At the DLPNO-CCSD(T)/CBS//B3LYP-D4 plus ωB97M-V/SMD solvation with no outer waters level, the aqueous-phase ligand exchange [Zn(H2O)6]²⁺ + H2PO2⁻ → [Zn(H2PO2)(H2O)5]⁺ + H2O (ligand, in any protonation state: hypophosphite) (remark: the same calculation in ωB97M-V/SMD missed its lab check; the method's mean absolute error on like measurements is 9.5 log units) shows a lg K for complex formation at 25 °C of 6.6.
At the PBE0-D3(BJ)/SMD//B3LYP-D4 with 12 explicit outer waters level, the formation of [Ga(C2H7NO)(H2O)4]³⁺ from [Ga(H2O)6]³⁺ and C2H7NO in aqueous solution with release of 2 H2O (ligand, in any protonation state: ethanolamine) (remark: the same calculation in ωB97M-V/SMD missed its lab check; the method's mean absolute error on like measurements is 2.2 log units) shows a lg K for complex formation at 25 °C of 7.9.
According to ωB97M-V/SMD//B3LYP-D4 with no outer waters, the aqueous equilibrium [Cu(H2O)4]⁺ + CO3²⁻ ⇌ [Cu(CO3)(H2O)2]⁻ + 2 H2O (ligand, in any protonation state: carbonate) (remark: this method missed its lab check; the method's mean absolute error on like measurements is 8.1 log units) has a lg K for complex formation at 25 °C of 12.4 and a standard free energy of reaction (ΔG°_r, 25 °C) of -70.8 kJ/mol.
At the LC-ωPBE-D3(BJ)/SMD//B3LYP-D4 with no outer waters level, the complexation reaction [WF5(H2O)] + F⁻ ⇌ [WF6]⁻ + H2O in aqueous solution (remark: the same calculation in ωB97M-V/SMD missed its lab check; the method's mean absolute error on like measurements is 8.8 log units) shows a lg K for complex formation at 25 °C of 23.3.
At the r2SCAN-D4/SMD//B3LYP-D4 with no outer waters level, the aqueous equilibrium [Sn(H2O)5]²⁺ + C2H6O7P2²⁻ ⇌ [Sn(C2H6O7P2)(H2O)3] + 2 H2O (ligand, in any protonation state: 1-hydroxyethane-1,1-diphosphonate) (remark: the same calculation in ωB97M-V/SMD missed its lab check; the method's mean absolute error on like measurements is 8.8 log units) shows a lg K for complex formation at 25 °C of 19.1.
At the ωB97M-V/SMD//B3LYP-D4 with 12 explicit outer waters level, the formation of [Fe(NH3)5(H2O)]³⁺ from [Fe(NH3)4(H2O)2]³⁺ and NH3 in water with loss of H2O (remark: this method missed its lab check; the method's mean absolute error on like measurements is 1.8 log units) shows a lg K for complex formation at 25 °C of 3.6 and a standard free energy of reaction (ΔG°_r, 25 °C) of -20.5 kJ/mol.
According to LC-ωPBE-D3(BJ)/SMD//B3LYP-D4 with no outer waters, the aqueous equilibrium [CeCl(H2O)7]²⁺ + Cl⁻ ⇌ [CeCl2(H2O)7]⁺ (remark: the same calculation in ωB97M-V/SMD missed its lab check; the method's mean absolute error on like measurements is 8.8 log units) has a lg K for complex formation at 25 °C of 3.3.
At the PBE0-D3(BJ)/SMD//B3LYP-D4 with 12 explicit outer waters level, the aqueous equilibrium [Ba(H2O)9]²⁺ + NH3 ⇌ [Ba(NH3)(H2O)8]²⁺ + H2O (remark: the same calculation in ωB97M-V/SMD missed its lab check; the method's mean absolute error on like measurements is 2.2 log units) shows a lg K for complex formation at 25 °C of -0.4.